Simulation summary

Q: What does r²SCAN give for In6Ga [Pbcm]?
A: The formation energy is 0.02 eV per atom.